{"formula": "wurtzite gallium nitride", "case": "beryllium–beryllium defect pair (Be_Ga–Be_Ga), charge -1, spin 1/2, about Cs symmetry", "xc": "PBEsol on HSE06 geometries", "net spin on all the Be atoms [electrons]": 0.01, "net spin on all the Ga atoms [electrons]": 0.01, "net spin on all the N atoms [electrons]": 0.98}